First-principles data

| formula | symmetry | system | theory | density of states within about 0.2 eV of the Fermi level [states/eV per atom] | mean Fermi velocity [10⁵ m/s] |
|---|---|---|---|---|---|
| Al2 Ir1 | P4/mmm | (001) biaxial strain, ε = +2% | DFT-r2SCAN | 0.273 | 9.457 |